A neutral S vacancy (site 5 of 6) in TiMo$_3$S$_6$Te$_2$ [P1, #1] (24-atom host supercell) was studied in r2SCAN meta-GGA, where its density of states within about 0.4 eV of the Fermi energy equals 0.487 states/eV per atom.